DFT results

compound; symmetry; case; theory; net spin moment [μB/atom]
CoPd2Al3; P4/mmm, no. 123; (110) slab, d_slab = 4.1 Å; r²SCAN; 0.2
GdPd2In; Fm-3m; (110) surface, 4.8 Å film; GGA-PBEsol; 1.8